DFT results

r²SCAN run on Sc5SiTe4 [I4/m], +1.5% equibiaxial strain in (001) finished: a-axis lattice constant = 9.385 Å, c-axis length = 5.742 Å, density ρ = 5.012 g cm⁻³, mean NN distance = 2.752 Å, shortest center-to-vertex distance in the Sc coordination polyhedron = 2.611 Å, distance from scandium to the furthest atom in its first coordination sphere = 3.264 Å